Simulation summary

According to ωB97M-V//ωB97X-D3(BJ), the reaction of SiH₃N(CH₃)₂ with H₂O₂ to form SiH₃OOH and HN(CH₃)₂ in the gas phase has a molar reaction enthalpy Δ_rH at T = 298 K of -31.0 kJ/mol, a reaction Gibbs energy Δ_rG at 100 °C and 1 bar of -32.7 kJ/mol, a reaction Gibbs energy Δ_rG at 200 °C and 1 bar of -33.2 kJ/mol, a reaction Gibbs energy Δ_rG at 300 °C and 1 bar of -33.8 kJ/mol and a reaction Gibbs energy Δ_rG at 400 °C and 1 bar of -34.4 kJ/mol.

At the ωB97M-V//ωB97X-D3(BJ) level, the vapor-phase conversion of TaCl₅ and In(CH₃)₃ into Ta(CH₃)Cl₄ and In(CH₃)₂Cl by exchange of ligands (remark: not checked against measurements) shows a molar reaction enthalpy Δ_rH at T = 298 K of -36.1 kJ/mol, a reaction Gibbs energy Δ_rG at 100 °C and 1 bar of -38.0 kJ/mol, a reaction Gibbs energy Δ_rG at 200 °C and 1 bar of -38.7 kJ/mol, a reaction Gibbs energy Δ_rG at 300 °C and 1 bar of -39.4 kJ/mol and a reaction Gibbs energy Δ_rG at 400 °C and 1 bar of -40.0 kJ/mol.

At the r²SCAN-D4//ωB97X-D3(BJ) level, the gas-phase insertion SiH2I2 + SiF2 → SiHF2SiHI2 shows a molar reaction enthalpy Δ_rH at T = 298 K of -144.2 kJ/mol.

At the CCSD(T)//ωB97X-D3(BJ) level, the gas-phase protolysis Al(CH3O)2Cl + CH3OH → Al(CH3O)3 + HCl shows a molar reaction enthalpy Δ_rH at T = 298 K of 23.8 kJ/mol.

According to ωB97M-V//ωB97X-D3(BJ), the gas-phase ligand exchange HfCl4 + Ga(CH3)3 → Hf(CH3)Cl3 + Ga(CH3)2Cl (remark: not checked against measurements) has a molar reaction enthalpy Δ_rH at T = 298 K of 33.0 kJ/mol, a reaction Gibbs energy Δ_rG at 100 °C and 1 bar of 25.9 kJ/mol, a reaction Gibbs energy Δ_rG at 200 °C and 1 bar of 23.5 kJ/mol, a reaction Gibbs energy Δ_rG at 300 °C and 1 bar of 21.1 kJ/mol and a reaction Gibbs energy Δ_rG at 400 °C and 1 bar of 18.5 kJ/mol.

At the PW6B95-D3(BJ)//ωB97X-D3(BJ) level, the gas-phase reaction of ReF₆ with (CH₃)₂NNH₂ to form Re(CH₃N(CH₃)NH)F₅ by proton transfer and HF elimination (remark: the same calculation in ωB97M-V missed its lab check on transition metals' reaction enthalpies; strong spin-orbit coupling is left out) shows a molar reaction enthalpy Δ_rH at T = 298 K of -105.6 kJ/mol.

According to PW6B95-D3(BJ)//ωB97X-D3(BJ), the gas-phase abstraction MoHCp(CO)3 + Cl → MoCp(CO)3 + HCl (remark: the same calculation in ωB97M-V missed its lab check on transition metals' reaction enthalpies) has a molar reaction enthalpy Δ_rH at T = 298 K of -147.4 kJ/mol.

According to ωB97M-V//ωB97X-D3(BJ), the gas-phase protolysis Zr(OH)F3 + H2O → Zr(OH)2F2 + HF (remark: this method missed its lab check on transition metals' reaction enthalpies) has a molar reaction enthalpy Δ_rH at T = 298 K of 45.7 kJ/mol, a reaction Gibbs energy Δ_rG at 100 °C and 1 bar of 44.5 kJ/mol, a reaction Gibbs energy Δ_rG at 200 °C and 1 bar of 43.9 kJ/mol, a reaction Gibbs energy Δ_rG at 300 °C and 1 bar of 43.0 kJ/mol and a reaction Gibbs energy Δ_rG at 400 °C and 1 bar of 42.0 kJ/mol.

According to r²SCAN-D4//ωB97X-D3(BJ) (ωB97X-V for some structures), the gas-phase oxidative addition Ru(C6H6) + PH3 → RuH(C6H6)(PH2) (remark: the same calculation in ωB97M-V missed its lab check on transition metals' reaction enthalpies) has a molar reaction enthalpy Δ_rH at T = 298 K of -250.8 kJ/mol.